Simulation summary

La₄N₂O(112̄0) (R3̄m, rhombohedral), 7.2 Å film | MACE-MPA-0 (machine-learned potential) | surface energy: 0.70 J/m²
CuPd₂Zr(100) (I4/mmm, tetragonal), 5.9 Å film | EAM (force field) | surface energy: 1.78 J/m²
GaIrZr₄(100) (I422, tetragonal), 9.9 Å film | PBEsol | surface energy: 2.12 J/m²
Ru4Ir (R-3m), (10-11) surface, 9.2 Å film | PET-MAD-S 1.6 (machine-learned potential) | surface energy: 3.02 J/m²